DFT results

Crystal	Space group	Method	Result
TiPdAuIn	F-43m	r2SCAN meta-GGA	net spin moment 0.00 Bohr magnetons per atom
(001) Cs3SI surface	Cmcm	r2SCAN meta-GGA	surface formation energy 0.16 J m⁻²
Zr2O3(CO3)	P-1	r²SCAN+rVV10	net spin moment 0.00 Bohr magnetons per atom
(102) AgCuTh2N2Te2 surface	P-4m2	r2SCAN meta-GGA	surface formation energy 0.64 J m⁻²